First-principles data

crystal  symmetry  system  theory  cell volume per atom [Å^3/atom]
Zr2PdAu3Al2  P3m1  -  HSE06  18.0
WMn2Ge  P4/mmm  ε_biax = +0.75% in the (001) plane  r2SCAN  12.7